DFT results

Crystal, Space group, Case, Method, Remark, Result
cubic diamond (C), -, "complex formed by a substitutional O atom and a substitutional O atom, charge -1, spin 1/2, about Cs symmetry, nucleus: C with 4 C at 1.53 to 1.55 Å, 2.35 Å from the atom with the most spin", PBEsol on HSE06 geometries, -, isotropic HFCC for ¹³C 22.0 MHz; anisotropic ¹³C HFC A_aniso (A∥ = A_iso + 2A_aniso) 1.79 MHz; integrated spin magnetization in the atom's Voronoi volume 0.020 electrons
methanol on clean Ag(111), -, "coverage 0.87 per nm², intact", vdW-DF2, the same calculation in r2SCAN+rVV10 missed its lab check, Ead (negative values indicate attraction to the surface) -0.31 eV
cubic Y2O3, "Ia-3, #206", "complex formed by Al on the Y site and Al on the Y site, charge -1, spin 1/2, on the Y site with 6 O at a mean 2.28 Å and the Y site with 6 O at a mean 2.28 Å, about C1 symmetry, nucleus: Al with 4 O at 1.82 to 1.86 Å, part of the defect, 3.26 Å from the atom with the most spin", DD-PBE0 on HSE06 geometries, the isotropic part lacks core polarization, isotropic ²⁷Al HFCC 27.6 MHz; ²⁷Al anisotropic hyperfine constant b (A∥ = a + 2b) 0.65 MHz
w-BeO:Zn with Zn at 50% of cation sites, -, "stress-free, one quasi-random Be24Zn24O48 cell, lowest unconstrained path found for polarization reversal in 48 formula units", r²SCAN+rVV10, not checked against measurements, ferroelectric switching energy barrier 56.5 meV per formula unit
bare β-Si3N4(0001), -, "surface N atom (bonded to 3 Si; 0.4 Å below the adsorbate-free surface's top heavy atom; one of 2 alike) beside reacted NF3 (split into N (on N) and 3 × F (on Si)), coverage 0.67 per nm²", HSE06 ΔSCF on r²SCAN+rVV10 geometries, "its lab check passed, but had no case like this; the surface is metastable, as it has a lower form; other products may be lower", "EB(N 1s) (adsorbate-free surface E_vac = 0, calibrated to one experimental line) 402.52 eV; N 1s binding energy shift relative to the substrate peak -0.13 eV"
diamond cubic Si, -, "C interstitial, net spin 1 μB at charge +1 and 0 μB at charge 0", DD-r²SCAN, -, mass-weighted displacement ΔQ between charge states +1 and 0 0.86 amu^½ Å; maximum atomic displacement between charge states +1 and 0 0.08 Å
cubic BN (F-43m) with Si on 1.56% of the B sites (1.3×10²¹ cm⁻³), -, "periodic array of neutral dopants, at the undoped r2SCAN lattice, no spin-orbit coupling", r2SCAN, the same calculation in HSE06 missed its lab check, EF − EV 5.339 eV; electron optical mass 0.420 m_e; bare free-carrier plasmon energy 2.09 eV
reaction ZrHBr3* + H* → ZrBr3* + H2* on Al-terminated D023-ZrAl3(110), -, -, RPBE//rev-vdW-DF2, this method puts whole depositions too far uphill, "energy change of the surface reaction, each species adsorbed on its own 0.85 eV"